First-principles data

ScPS4 (space group P-1, #2), 2D form, 1 layer by HISS → E_vac − E_CBM 4.1 eV